Computed values

| Compound | System | Theory | Remark | Shift in the top-electrode electron injection barrier, referenced to the stoichiometric interface [eV] |
|---|---|---|---|---|
| a shorted capacitor of wurtzite AlN (0001) between Pt(111) electrodes | 8 cation planes thick, fcc Pt strained to fit the film, abrupt single-domain model, with 1/3 N removed and 1/3 O added for each outermost cation at its top interface, polarized toward the top interface | RPBE on r2SCAN+rVV10 geometries | not checked against measurements; an electrode reconstructed; an electrode reconstructed in the reference capacitor | -0.72 |
| ferroelectric o-phase (Pca21) Hf$_{0.5}$Zr$_{0.5}$O$_2$ (001) layer between two grounded Mo (110) contacts | 8 cation planes thick, ordered alloy, bcc Mo strained to fit the film, single domain, polarization counted from cubic fluorite, with In in place of all the outermost cations and 1/2 O removed for each outermost cation at its top interface, polarized away from the top interface | LDA on r2SCAN+rVV10 geometries | not checked against measurements; an interface reacted | 1.62 |
| a shorted capacitor of polar (Pca21) Hf0.5Zr0.5O2 (001) between Ta-ended TaN(111) electrodes | 8 cation planes thick, ordered alloy, rock-salt TaN strained to fit the film, abrupt single-domain model, polarization counted from cubic fluorite, with 1/2 O removed and 1/2 N added for each outermost cation at its top interface, polarized away from the top interface | r2SCAN+rVV10 | not checked against measurements; an electrode reconstructed; an electrode reconstructed in the reference capacitor | 0.34 |
| shorted Hf$_{0.5}$Zr$_{0.5}$O$_2$-based FeCAP (Pca21 phase, (111) orientation) with Pt(111) electrodes | 6 cation planes thick, ordered alloy, fcc Pt strained to fit the film, abrupt single-domain model, polarization counted from cubic fluorite, with 1/2 H added for each outermost cation at its top interface, polarized away from the top interface | r2SCAN+rVV10 | not checked against measurements; an electrode reconstructed in the reference capacitor | -0.32 |
| wurtzite Al$_{0.67}$Sc$_{0.33}$N(0001) film sandwiched between two Mo(110) electrodes under short-circuit boundary conditions | 8 cation planes thick, ordered alloy with zigzag chains of the rarer cation, bcc Mo strained to fit the film, single domain, with Mg in place of all the outermost cations at its top interface, polarized away from the top interface | LDA on r2SCAN+rVV10 geometries | not checked against measurements | 0.50 |
| ferroelectric Pca2_1 Hf$_{0.5}$Zr$_{0.5}$O$_2$(001) film sandwiched between O-terminated RuO$_2$(100) electrodes under short-circuit conditions | 8 cation planes thick, ordered alloy, rutile RuO2 strained to fit the film, abrupt single-domain model, polarization counted from cubic fluorite, with 1/2 O removed and 1/2 N added for each outermost cation at its top interface, polarized away from the top interface | TASK on r2SCAN+rVV10 geometries | not checked against measurements; an electrode reconstructed; sensitive to spin; sensitive to spin in the reference capacitor; the reference film became distorted at an interface | -0.87 |
| ferroelectric Pca2_1 Hf$_{0.5}$Zr$_{0.5}$O$_2$(001) film sandwiched between Ti-terminated TiN(111) electrodes under short-circuit conditions | 8 cation planes thick, ordered alloy, rock-salt TiN strained to fit the film, abrupt single-domain model, polarization counted from cubic fluorite, with 1/2 O removed and 1/2 N added for each outermost cation at its top interface, polarized toward the top interface | LDA on r2SCAN+rVV10 geometries | not checked against measurements; the film became distorted at an interface; the reference film became distorted at an interface | 0.10 |
| a shorted capacitor of polar (Pca21) HfO2 (111) between Ru(0001) electrodes | 6 cation planes thick, hcp Ru strained to fit the film, abrupt single-domain model, polarization counted from cubic fluorite, with 1/2 N added for each outermost cation at its top interface, polarized toward the top interface | LDA on r2SCAN+rVV10 geometries | not checked against measurements | 0.18 |
| ferroelectric o-phase (Pca21) Hf$_{0.5}$Zr$_{0.5}$O$_2$ (111) layer between two grounded Ru (0001) contacts | 6 cation planes thick, ordered alloy, hcp Ru strained to fit the film, abrupt single-domain model, polarization counted from cubic fluorite, with In in place of all the outermost cations and 1/2 O removed for each outermost cation at its top interface, polarized toward the top interface | RPBE on r2SCAN+rVV10 geometries | not checked against measurements | 0.85 |
| shorted Hf$_{0.5}$Zr$_{0.5}$O$_2$-based FeCAP (Pca21 phase, (111) orientation) with Ir(111) electrodes | 6 cation planes thick, ordered alloy, fcc Ir strained to fit the film, abrupt single-domain model, polarization counted from cubic fluorite, with 1/2 F added for each outermost cation at its top interface, polarized away from the top interface | PBEsol on r2SCAN+rVV10 geometries | not checked against measurements | 0.20 |
| ferroelectric o-phase (Pca21) ZrO$_2$ (111) layer between two grounded Ru (0001) contacts | 6 cation planes thick, hcp Ru strained to fit the film, abrupt single-domain model, polarization counted from cubic fluorite, with 1/2 O removed for each outermost cation at its top interface, polarized toward the top interface | PBEsol on r2SCAN+rVV10 geometries | not checked against measurements | -0.38 |
| short-circuited CoSi$_2$(001)/Hf$_{0.5}$Zr$_{0.5}$O$_2$(001)/CoSi$_2$(001) capacitor with a ferroelectric Pca2_1 film and Si-terminated electrodes | 8 cation planes thick, ordered alloy, fluorite-type CoSi2 strained to fit the film, abrupt single-domain model, polarization counted from cubic fluorite, with 1/2 O removed and 1/2 F added for each outermost cation at its top interface, polarized toward the top interface | r2SCAN+rVV10 | not checked against measurements; the electrode is strained by up to 5.1% | 0.36 |
| ferroelectric o-phase (Pca21) Hf$_{0.5}$Zr$_{0.5}$O$_2$ (001) layer between two grounded W (110) contacts | 8-cation-layer monodomain film, cation-ordered, sharp interfaces, bcc W electrodes strained to the film lattice, 1/2 excess O per terminal cation at the top interface, P referenced to cubic fluorite and directed toward the top electrode | r2SCAN+rVV10 | not checked against measurements | -0.58 |
| a shorted capacitor of wurtzite Al0.67Sc0.33N (0001) between Ti-ended TiN(111) electrodes | 8 cation planes thick, ordered alloy with zigzag chains of the rarer cation, rock-salt TiN strained to fit the film, single domain, with In in place of all the outermost cations at its top interface, polarized away from the top interface | PBEsol on r2SCAN+rVV10 geometries | not checked against measurements; the electrode is strained by up to 5.6%; an interface reacted | 1.01 |
| a shorted capacitor of wurtzite Al0.67Sc0.33N (0001) between Pt(111) electrodes | 8 cation planes thick, ordered alloy with zigzag chains of the rarer cation, fcc Pt strained to fit the film, abrupt single-domain model, with Sc in place of all the outermost cations at its top interface, polarized toward the top interface | TASK on r2SCAN+rVV10 geometries | not checked against measurements | 0.91 |
| short-circuited RuAl(110)/Hf$_{0.5}$Zr$_{0.5}$O$_2$(001)/RuAl(110) capacitor with a ferroelectric Pca2_1 film | film 8 cation planes thick, ordered alloy, RuAl (CsCl type) coherently strained to the film, abrupt single-domain model, polarization relative to cubic fluorite, top interface with 1/2 O added per outermost cation, polarized away from the top interface | r2SCAN+rVV10 | not checked against measurements | 0.02 |